First-principles data

pristine TiN(100), MoOCl4 adsorbed on a full inhibitor layer of pyridine (bound by pyridine → C5H4N* + ½ H2; 4.5 per nm²), less one molecule per cell,, 1.78 nm² of surface per supercell
functional: transition-state theory on r²SCAN+rVV10
remark: not checked against measurements; with estimated vibrations
Arrhenius activation energy of molecular desorption at 400 °C: 2.92 eV
base-10 logarithm of the Arrhenius A factor for non-dissociative desorption in s⁻¹ at 400 °C: 18.3
log10 of the rate coefficient for molecular desorption in s⁻¹ at 250 °C: -9.9
log10 of the rate coefficient for molecular desorption in s⁻¹ at 400 °C: -3.5
log10 of the rate coefficient for molecular desorption in s⁻¹ at 550 °C: 0.4

clean (110) surface of tungsten, thiophene adsorbed, 1.13 nm² of surface per supercell
functional: transition-state theory on r²SCAN+rVV10
Arrhenius activation energy of molecular desorption at 250 °C: 3.04 eV
base-10 logarithm of the Arrhenius A factor for non-dissociative desorption in s⁻¹ at 250 °C: 18.2
log10 of the rate coefficient for molecular desorption in s⁻¹ at 150 °C: -18.1
log10 of the rate coefficient for molecular desorption in s⁻¹ at 250 °C: -11.1
log10 of the rate coefficient for molecular desorption in s⁻¹ at 350 °C: -6.4
log10 of the rate coefficient for molecular desorption in s⁻¹ at 450 °C: -3.1

methylated a-SiO2 (SiOCH model) with 2.8 Si-CH3 and 1.4 OH per nm², bis(ethylcyclopentadienyl)ruthenium adsorbed on a full inhibitor layer of methanesulfonic acid (bound by MeSO3H + OH* → CH3SO3* + H2O; 0.7 per nm²), 1.45 nm² of surface per supercell
functional: transition-state theory on HSE06-D3(BJ)//r²SCAN+rVV10
remark: not checked against measurements; one patch of a glass that a learned potential made; the slab may have a lower form; with estimated vibrations
Arrhenius activation energy of molecular desorption at 250 °C: 0.66 eV
log10 of the rate coefficient for molecular desorption in s⁻¹ at 150 °C: 10.4
log10 of the rate coefficient for molecular desorption in s⁻¹ at 250 °C: 11.9
log10 of the rate coefficient for molecular desorption in s⁻¹ at 350 °C: 12.9

clean (0001) surface of ruthenium, (1,3-cyclohexadiene)(p-cymene)ruthenium adsorbed on a full inhibitor layer of bis(dimethylamino)dimethylsilane (bound by SiMe2(NMe2)2 → SiC6H17N2* + ½ H2; 1.9 per nm²), 1.57 nm² of surface per supercell
functional: transition-state theory on optB88-vdW//r²SCAN+rVV10
remark: not checked against measurements; with estimated vibrations
Arrhenius activation energy of molecular desorption at 250 °C: 0.85 eV
log10 of the rate coefficient for molecular desorption in s⁻¹ at 150 °C: 8.8
log10 of the rate coefficient for molecular desorption in s⁻¹ at 250 °C: 10.8
log10 of the rate coefficient for molecular desorption in s⁻¹ at 350 °C: 12.1

amorphous HfO2 with 6.7 OH per nm², pivalic acid adsorbed, 1.19 nm² cell
functional: transition-state theory on r²SCAN+rVV10
remark: not checked against measurements; one patch of a glass that a learned potential made
Arrhenius activation energy of molecular desorption at 250 °C: 1.50 eV
base-10 logarithm of the Arrhenius A factor for non-dissociative desorption in s⁻¹ at 250 °C: 18.2
log10 of the rate coefficient for molecular desorption in s⁻¹ at 150 °C: 0.2
log10 of the rate coefficient for molecular desorption in s⁻¹ at 250 °C: 3.7
log10 of the rate coefficient for molecular desorption in s⁻¹ at 350 °C: 6.0
log10 of the rate coefficient for molecular desorption in s⁻¹ at 450 °C: 7.6

amorphous Si3N4, surface groups: 4.3 NH2/nm² + 4.3 NH/nm², MoO2Cl2 adsorbed on a full inhibitor layer of CF3COOH (bound by CF3COOH + NH2* → C2O2F3* + NH3; 3.4 per nm²), less one molecule per cell,, 1.16 nm² of surface per supercell
functional: transition-state theory on optB88-vdW//r²SCAN+rVV10
remark: not checked against measurements; one patch of a glass that a learned potential made; the slab has a lower form; with estimated vibrations
Arrhenius activation energy of molecular desorption at 400 °C: 1.00 eV
log10 of the rate coefficient for molecular desorption in s⁻¹ at 250 °C: 8.2
log10 of the rate coefficient for molecular desorption in s⁻¹ at 400 °C: 10.4
log10 of the rate coefficient for molecular desorption in s⁻¹ at 550 °C: 11.8

amorphous Al2O3 with 7.2 OH/nm², Mo(C6H6)2 adsorbed on a full inhibitor layer of acetylacetone (enol) (bound by Hacac + OH* → C5H7O2* + H2O; 3.6 per nm²), less one molecule per cell,, 1.11 nm² of surface per supercell
functional: transition-state theory on optB88-vdW//r²SCAN+rVV10
remark: not checked against measurements; a structure isn't fully relaxed; one patch of a glass that a learned potential made; the slab has a lower form; with estimated vibrations
Arrhenius activation energy of molecular desorption at 250 °C: 0.60 eV
log10 of the rate coefficient for molecular desorption in s⁻¹ at 150 °C: 9.2
log10 of the rate coefficient for molecular desorption in s⁻¹ at 250 °C: 10.6
log10 of the rate coefficient for molecular desorption in s⁻¹ at 350 °C: 11.5

clean (110) surface of molybdenum, triethylaluminium adsorbed on a full inhibitor layer of aniline (bound by aniline → C6H6N* + ½ H2; 2.6 per nm²), less one molecule per cell,, 1.54 nm² of surface per supercell
functional: transition-state theory on optB88-vdW//r²SCAN+rVV10
remark: not checked against measurements; with estimated vibrations
Arrhenius activation energy of molecular desorption at 250 °C: 1.94 eV
log10 of the rate coefficient for molecular desorption in s⁻¹ at 150 °C: -3.2
log10 of the rate coefficient for molecular desorption in s⁻¹ at 250 °C: 1.2
log10 of the rate coefficient for molecular desorption in s⁻¹ at 350 °C: 4.2

bare Cu(111), HfCl4 adsorbed on a full inhibitor layer of 3-hexyne (bound by hexyne → C6H9* + ½ H2; 2.7 per nm²), 1.48 nm² cell
functional: transition-state theory on r²SCAN+rVV10
remark: not checked against measurements; the inhibitors move aside, over an unknown barrier; with estimated vibrations
Arrhenius activation energy of molecular desorption at 250 °C: 0.90 eV
base-10 logarithm of the Arrhenius A factor for non-dissociative desorption in s⁻¹ at 250 °C: 16.8
log10 of the rate coefficient for molecular desorption in s⁻¹ at 150 °C: 6.1
log10 of the rate coefficient for molecular desorption in s⁻¹ at 250 °C: 8.2
log10 of the rate coefficient for molecular desorption in s⁻¹ at 350 °C: 9.5